Calculations on Cr on a lattice site (Cr_C) in cubic diamond (carbon) (charge -1, 1 unpaired electron) with r²SCAN (remark: rough, as its electronic state depends on the k-points) yield a displacement of Cr from the lattice site of 0.01 Å.